DFT results

r2SCAN ΔSCF on r2SCAN+rVV10 geometries predicts that a Co atom (in C2HCoO2; bonded to H and 2 C, and to 3 Si of the surface) of the adsorbed product of the step Si-H* + CoCp(CO)2 → Si-Co(CO)2* + CpH on H/Si(100)-(2×1) (1 ML, one H per dimer atom) (θ = 0.85 nm⁻²) (remark: not checked against measurements; the product may have lower forms; less sure for a transition metal in a compound) has a ΔBE(Co 2p3/2) relative to Co coordinated to 7 C in gaseous CoCp(CO)2 of -2.25 eV, an initial-state part of the Co 2p3/2 shift (relative to Co bonded to 7 C in gaseous CoCp(CO)2) of 0.18 eV and a final-state (screening) part of the Co 2p3/2 shift (relative to Co bonded to 7 C in gaseous CoCp(CO)2) of -2.43 eV.
RPBE ΔSCF on r2SCAN+rVV10 geometries gives a surface Co atom (bonded to 9 Co, and to C of the adsorbate; 0.2 Å above the adsorbate-free surface's top heavy atom; one of 3 alike) beside intact adsorbed tricarbonyl(1,3-cyclohexadiene)ruthenium on bare (0001)-oriented cobalt surface (θ = 1.19 nm⁻²) (remark: its lab check passed, but had no case like this; about the mean of a spin-split line) a Co 2p3/2 binding energy shift relative to the substrate peak of -0.08 eV.